Calculated properties

When a shorted capacitor of tetragonal (P4mm) PbTiO3 (001) between Al(001) electrodes (16 cation planes thick, ending in TiO2 below and PbO above, fcc Al strained to fit the film, abrupt single-domain model, polarized toward the top interface) is calculated with PBEsol on r2SCAN+rVV10 geometries (remark: not checked against measurements; carriers spilled into the film in r2SCAN+rVV10, so barriers and fields reflect a pinned band edge, not the interface), the electric field across the film thickness (negative when opposing the polarisation) is 1.3 MV/cm.
We ran r2SCAN with a full core hole on an O atom (neighbours Ga at 1.83 Å (which has 4 O), Zn at 1.94 Å (4 O), Zn at 1.98 Å (5 O)) in amorphous Ga-Zn-O with Ga:Zn = 1:5 (defect-free, quenched sample 5, 1 eV broadening, energy scale calibrated to ZnO's measured peak) (remark: not checked against measurements; a learned potential made the glass) and found that its peak absorption cross section at the oxygen K edge (1st peak out of 3) is 1.06 Mb, its O K-edge absorption cross section at the 2nd of 3 peaks is 0.44 Mb and its O K-edge XANES peak cross-section (peak 3 of 3) is 0.40 Mb.
We ran LDA on orthorhombic antipolar Hf0.5Zr0.5O2 (space group No. 61, Pbca) containing potassium on 6.25% of its cation sites and charge-balancing oxygen vacancies on 4.69% of its O sites (stress-free, one quasi-random Hf15Zr15K2O61 cell) (remark: not checked against measurements) and found that its shortest lattice parameter of the pseudocubic cell is 4.953 angstrom, its intermediate axis length of the pseudocubic unit cell is 5.078 angstrom and its longest pseudocubic lattice constant is 5.210 angstrom.
We ran HISS on one C atom replacing Si in the vicinity of the Al2O3/4H-SiC(0001) interface (4.2 Å into the 4H-SiC from interface 1, the Si face, (0001), of 4H-SiC against Al2O3, at a site bonded to 4 C, Fermi level at the VBM of 4H-SiC, against graphite and Si) (remark: one site in one model; not checked against measurements) and found that its formation energy (q = 0) is 4.18 eV.
We ran HISS on a C-for-O substitution in monoclinic ZrO2 (on the O site with 3 Zr neighbours at a mean 2.09 Å, net spin 0 μB at charge +4 and 1 μB at charge +3) (remark: it has rearranged away from the named sites; such values missed their lab check) and found that its energy released on relaxing charge state +4 from the equilibrium geometry of charge state +3 to its own is 1.42 eV, its HR factor, q = +4, starting at the q = +3 geometry is 31, its effective phonon frequency ħΩ for charge state +4 in the +4/+3 configuration coordinate diagram is 41 meV, its energy released on relaxing charge state +3 from the equilibrium geometry of charge state +4 to its own is 1.38 eV, its HR factor, q = +3, starting at the q = +4 geometry is 30 and its effective phonon frequency ħΩ for charge state +3 in the +4/+3 configuration coordinate diagram is 41 meV.
When CH2NH2* dissociation into CH2* and NH2* on the Al/Ru-terminated RuAl(110) surface is calculated with r2SCAN+rVV10//rev-vdW-DF2 (remark: the same calculation in rev-vdW-DF2 missed its lab check; the slab's lower magnetic state isn't used; further bonds break past the saddle), the activation energy (E_a) relative to the adsorbed reactant state is 0.86 eV.
We ran PBE0-D3(BJ)//ωB97X-D3(BJ) on gaseous RuO(CH3O)F3 and found that its S–T gap (E_triplet − E_singlet) is 20.0 kJ/mol.
When the ligand transfer F* + HCl → Cl* + HF, which hands Cl to a top Al atom (originally bonded to 2 O and 2 F) on fluorinated α-Al2O3(0001), θ(F) = 10.2 nm⁻² (1.37 nm² cell) is calculated with rev-vdW-DF2//r2SCAN+rVV10 (remark: r2SCAN+rVV10 missed its lab check on barriers; a more strongly bound state lies off this path; no saddle was found; the starting site has a lower form), the highest overall barrier between any state and a later state, with the desorption step counted is 0.54 eV.
We ran harmonic transition-state theory on RPBE//rev-vdW-DF2 on the reaction Sc(N(CH3)2)* → Sc* + N(CH3)2* on Sc/Si-terminated ScSi(010) (axes c < a < b) (remark: only an estimate, as no saddle converged) and found that its decadic logarithm of the forward rate coefficient in s⁻¹ at 200 °C is 0.5, its decadic logarithm of the forward rate coefficient in s⁻¹ at 300 °C is 2.5, its decadic logarithm of the forward rate coefficient in s⁻¹ at 400 °C is 3.9 and its 300 °C reverse rate constant per site at unit coverages, log10(k/s⁻¹) is 9.6.
When a native O interstitial next to a Hf-for-In substitution in bixbyite In2O3 (Ia-3) (in its lowest form at each charge) is calculated with r2SCAN (remark: the pair may not be bound; the supercell may bias an open shell's anisotropy; not checked against measurements), the minimum eigenvalue of the elastic dipole tensor P(q = +2), electron chemical potential at the VBM (positive for a defect that expands the host) is 6.9 eV, the middle of the three eigenvalues of the elastic dipole P, charge state q = +2, Fermi level pinned at the VBM, P > 0 for expansion is 8.3 eV and the largest principal elastic dipole component, q = +2, Fermi level referenced to and set at the VBM (positive sign for lattice dilation) is 12.9 eV.
We ran r2SCAN on polar orthorhombic (Pca21) HfO2 with Y on 6.25% of the cation sites and compensating vacancies on 1.56% of the O sites ((001) film at -3% biaxial strain, one quasi-random Hf30Y2O63 cell, uniform polarization reversal with oxygen crossing the cation planes, through Pbcm) (remark: not checked against measurements) and found that its transition-state energy for polarization switching, relative to the initial polar state is 135.8 meV per formula unit, its end-point energy difference of the switching path (final minus initial) at fixed dopant arrangement is 2.5 meV per formula unit and its spontaneous polarization P_s (half the switched charge along c) is 67.1 μC/cm2.
When decohesion at a (100) layer of chlorine atoms substituting for nitrogen in TiN (Fm-3m) (2.79 Cl per nm² or 1 per 4 primitive cells of the plane, neutral cell, cut between atomic planes 2.12 Å apart, with Ti and N outermost on both sides) is calculated with r2SCAN+rVV10 on r2SCAN geometries (remark: not checked against measurements), the change in unrelaxed cleavage energy per Cl atom with respect to the pristine crystal is -1.49 eV, the ideal cleavage strength (rigid separation, estimated at the opening where the r2SCAN stress peaks) is 28.1 GPa and the relative change in peak traction compared with the pure crystal, estimated at the r2SCAN peak opening is -17.2 %.
When W(CO)6 at the H-terminated 4H-SiC(0001) surface, one H atom per topmost Si (coverage 1.02 per nm², intact) is calculated with r2SCAN+rVV10, the surface deformation energy is 0.00 eV, the adsorbate distortion energy is 0.00 eV, the adsorbate-slab interaction energy, excluding deformation energies is -0.29 eV and the adsorption energy contribution from nonlocal vdW correlation is -0.27 eV.
We ran PBEsol on ferroelectric orthorhombic (Pca2_1) Hf0.5Zr0.5O2 with 1.56% uncompensated oxygen vacancies (per O site) ((001) film at +2% biaxial strain, one quasi-random Hf16Zr16O63 cell, uniform polarization reversal with oxygen crossing the cation planes, through Pbcm) (remark: the same calculation in r2SCAN+rVV10 missed its lab check; real films switch at far lower fields) and found that its intrinsic E_c from the steepest slope of the path (forward) is 14.3 MV/cm and its backward intrinsic coercive field (maximum-slope estimate from the switching path) is 14.5 MV/cm.
When V_O–H complex near the a-La2O3/a-SiO2 interface (6.0 Å into the amorphous SiO2 from interface 1) is calculated with HSE06 (remark: one site in one model; not checked against measurements), the E_bind of H (isolated-atom reference, positive = stable against loss of the atom), same charge 0 with and without the atom is 1.48 eV.
We ran r2SCAN with a full core hole on an O atom (neighbours Zn at 2.05 Å (which has 4 O), In at 2.15 Å (5 O), In at 2.16 Å (6 O), In at 2.41 Å (6 O); 2.56 Å from the defect) at an O vacancy (charge +2; the missing O was bonded to 3 In and 2 Zn; nearest metals In at 2.3 Å, Zn at 2.5 Å, In at 2.5 Å, Zn at 2.5 Å and In at 2.6 Å) in a-InGaZnO (In:Ga:Zn = 4:1:1) (1 eV broadening, energy scale calibrated to ZnO's measured peak) (remark: such values missed their lab check; a learned potential made the glass; includes a lasting rearrangement of the glass) and found that its O K-edge absorption onset at a cross section of 0.25 Mb is 531.46 eV, its intensity-weighted mean energy of the O K-edge absorption (528–548 eV) is 537.85 eV, its O K-edge XAS peak position (1st of 2 peaks) is 534.3 eV and its O K-edge XAS peak position (peak 2 of 2) is 538.2 eV.
We ran r2SCAN on a Si-for-Ga substitution next to a N-for-P substitution in zinc blende GaP (charge -1, Cs symmetry, local vibrational mode: the 3rd highest of 8, in a phonon gap) (remark: its lab check passed, but had no case like this) and found that its harmonic vibrational wavenumber is 319 cm-1, its harmonic wavenumber for a supercell of 64 lattice sites with single-k-point sampling is 320 cm-1, its harmonic wavenumber for ²⁸Si → ³⁰Si isotopic substitution at the Si atom of the defect is 317 cm-1 and its harmonic vibrational frequency with the defect's ¹⁴N replaced by ¹⁵N is 318 cm-1.
When Li on Al's site in luzonite Ga3AlAs4 (P-43m) (an ordered alloy, in the growth that favours it most, with chemical potentials relative to the elements of -1.15 eV for Li and -1.23 eV for Al) is calculated with r2SCAN with HSE06 band edges (remark: not checked against measurements), the E_f(q = -2, E_F = E_VBM) is 2.67 eV and the E_form (E_F at midgap) is 1.00 eV.
We ran r2SCAN on Pt on Li's site in ferroelectric LiNbO3 (R3c) and found that its Bader charge of the Pt atom in charge state +5 is 1.95 e, its Bader charge of the Pt atom in charge state +4 is 1.81 e, its Bader charge of the Pt atom in charge state +3 is 1.63 e, its Bader charge of the Pt atom in charge state +1 is 0.94 e, its Bader charge of the Pt atom in charge state -1 is 0.21 e and its Bader charge of the Pt atom in charge state -2 is 0.20 e.
When the reaction N2O* → NO* + N* on Rh(111) precovered with 6.0 Cl per nm² (1.01 nm² cell) is calculated with r2SCAN+rVV10//rev-vdW-DF2 (remark: the same calculation in rev-vdW-DF2 missed its lab check on clean surfaces' barriers; the barrier may be too high, as the path starts above the reactants' lowest state; the slab's lower magnetic state isn't used), the activation energy (E_a) relative to the adsorbed reactant state is 0.73 eV, the reverse activation energy relative to the separately adsorbed products is 1.83 eV, the apparent activation barrier, referenced to the gas-phase reactant is 0.08 eV and the transition-state energy relative to that on the clean surface, both referenced to the gas phase is 0.71 eV.
We ran r2SCAN on S on O's site next to Zr on Hf's site in monoclinic HfO2 (P21/c) (in its lowest form at each charge) (remark: its two charges lie on unlike sites or axes; not checked against measurements) and found that its E(2+/0) - E_VBM is 1.22 eV, its pressure coefficient of the (+2/0) charge transition level with respect to the valence band edge is -10 meV/GPa and its pressure coefficient of the energy separation from the (+2/0) level up to the CBM is 15 meV/GPa.
When an O atom (bonded to 2 In and 2 Zn; 3.71 Å from the defect) at an O vacancy holding one H (charge -1; as H on metal; the missing O was bonded to 1 Ga and 3 Zn; nearest metals Zn at 1.7 Å, Ga at 2.1 Å, Zn at 2.5 Å, Zn at 2.8 Å and In at 2.8 Å) in a-InGaZnO (In:Ga:Zn = 2:1:2) is calculated with LAK on r2SCAN geometries (remark: such values missed their lab check; a learned potential made the glass; it may ionize in a larger cell; metals trap two of the electrons, and in HSE06 such forms are almost never as stable as charge +1), the ¹⁷O quadrupole coupling constant (C_Q) is 1.20 MHz.
We ran rev-vdW-DF2 on CH3OH* → CH3O* + H* on Al/Cu-terminated η2-CuAl(001) (axes b < c < a) and found that its O-H separation at the saddle point for the dissociating bond is 1.32 angstrom, its magnitude of the imaginary vibrational wavenumber at the saddle point, slab kept rigid is 1296 cm-1, its net Bader charge on the adsorbate in the activated complex is -0.83 e and its ΔE_ZPE‡ for the forward reaction is -0.19 eV.
We ran collision-limit rate theory on ωB97M-V//ωB97X-D3(BJ) on the gas-phase protolysis CoCl2 + CH3CH(CH3)OH → Co(CH3CH(CH3)O)Cl + HCl (remark: this method missed its lab check on rates; no saddle was found, and the real rate may be far lower) and found that its decadic logarithm of an upper limit on the probability that a collision results in reaction at 100 °C in the high-pressure limit is -8.3, its decadic logarithm of an upper limit on the probability that a collision results in reaction at 200 °C in the high-pressure limit is -6.7, its decadic logarithm of an upper limit on the probability that a collision results in reaction at 300 °C in the high-pressure limit is -5.6 and its decadic logarithm of an upper limit on the probability that a collision results in reaction at 400 °C in the high-pressure limit is -4.8.
When the band of the symmetric Ru-Si stretch of Si bonded to three Ru (one mode per cell) at the reacting site after the step SiH2* → SiH* + H* (earlier: SiH4 dissociates at its bond to H, then the fragment gives H to the face) on clean Ru(0001) (1.0 nm² cell) is calculated with r2SCAN+rVV10 (remark: one H had left the Si atom beforehand, which the equation doesn't show; the product may have lower forms), the average length of the bonds undergoing the stretching vibration is 2.341 angstrom and the Cartesian IFC between the bonded atoms in the bond direction is 6.7 eV/Å².
We ran HSE06 on interstitial oxygen near the 4H-SiC(11-20)/SiO2 interface (0.6 Å into the amorphous SiO2 from interface 1, bonded to 2 Si at charge +2, bonded to 2 Si at charge -2) (remark: one site in one model; its rebonding leaves an atom further out short of a bond; its depth differs with its charge) and found that its net spin magnetic moment in charge state -1 is 1 Bohr magnetons, its O–Si bond length, the shortest bond of the O atom, in charge state -1 is 1.575 angstrom, its intrinsic atomic orbital (IAO) partial charge of O in charge state -1 is -0.92 e and its Hirshfeld spin population of the most spin-polarized atom, C, charge state -1 is 0.58 Bohr magnetons.
When a Sc-for-Ga substitution next to an O-for-N substitution in wurtzite GaN (P63mc) (in its lowest form at each charge) is calculated with DD-r2SCAN (remark: not checked against measurements), the Ω_rel for q = +1 with E_F at the valence-band maximum is 5.7 Å^3, the charge-state +1 relaxation volume, Fermi level pinned to the conduction band edge is 11.8 Å^3, the strain derivative of the defect formation energy, dE_f/dε, for biaxial tension in the (001) plane, q = +1, E_F at the VBM is -184 meV/%, the rate of change of the formation energy with uniaxial-stress tensile strain along [100], q = +1, Fermi energy at the valence band edge, lowest value over orientations is -68 meV/% and the upper limit over orientations of the formation energy vs. tensile strain slope, uniaxial stress along [100], charge +1, Fermi energy at the valence band edge is -50 meV/%.
When the cleavage by aqueous H3PO4 of the Ge–N bond in a GeF3-NH2 cluster modeling the oxidized surface of germanium nitride (3 further explicit waters, etchant at 1 mol/L, associative path) is calculated with LC-ωPBE-D3(BJ)/SMD//B3LYP-D4 (remark: this method missed its lab check; in ωB97M-V/SMD it lies below a neighboring minimum, so is no barrier from that side), the ΔG_TS1 referenced to the separate reactants (Ge–O bond making and H transfer, T = 25 °C) is 28.6 kJ/mol.
We ran HISS on a Ti monovacancy in anatase TiO2 (net spin 1 μB at charge -3 and 0 μB at charge -4) (remark: one charge is never the lowest (negative U); such barriers missed their lab check, and real ones can be far lower) and found that its classical barrier for electron capture at charge state -3 (configuration-coordinate diagram) is 0.09 eV and its Marcus activation energy for electron capture by the defect in charge state -3 is 0.12 eV.
We ran r2SCAN on an O atom (neighbours Ga at 1.89 Å (which has 4 O), In at 2.09 Å (5 O), In at 2.22 Å (5 O), In at 2.30 Å (5 O); 2.52 Å from the defect) at an O vacancy holding one H (charge -1; as H on metal; the missing O was bonded to 1 In and 2 Ga; nearest metals Ga at 1.6 Å, Ga at 1.6 Å, In at 2.3 Å, In at 3.4 Å and Ga at 3.6 Å) in amorphous In-Ga-O with In:Ga = 1:1 (remark: such values missed their lab check; a learned potential made the glass; metals trap two of the electrons, and in HSE06 such forms are almost never as stable as charge +1) and found that its ¹⁷O quadrupole coupling constant (C_Q) is 3.40 MHz and its electric field gradient asymmetry parameter is 0.51.
When interstitial H in amorphous Sn-Zn oxide (Sn:Zn = 1:2) (154-atom sample no. 5) is calculated with HSE06 + transition-state theory with r2SCAN prefactors (remark: a learned potential made the glass; the activation energy is too high, to judge by measurements on In-Ga-Zn oxides), the log10 of the defect diffusion coefficient in cm²/s at 100 °C, with the Fermi level at the CBM and trapping at charge -1 is -15.5, the log10 of the defect diffusion coefficient in cm²/s at 200 °C, with the Fermi level at the CBM and trapping at charge -1 is -12.5, the log10 of the defect diffusion coefficient in cm²/s at 300 °C, with the Fermi level at the CBM and trapping at charge -1 is -10.6 and the log10 of the defect diffusion coefficient in cm²/s at 400 °C, with the Fermi level at the CBM and trapping at charge -1 is -9.2.
When a Ga monovacancy next to a Zr-for-Ga substitution in monoclinic Ga2O3 (on the Ga site with 4 O neighbours at a mean 1.84 Å and the Ga site with 4 O neighbours at a mean 1.84 Å, net spin 1 μB at charge +1 and 2 μB at charge 0, in a metastable form at charge +1) is calculated with HSE06 (remark: it has rearranged away from the named sites; one charge is never the lowest (negative U); may be a broken-symmetry spin state; the host also self-traps holes; its two charges lie on unlike sites; such energies were too low in their lab check), the vertical photoionization energy for hole emission from charge state +1 is 1.82 eV.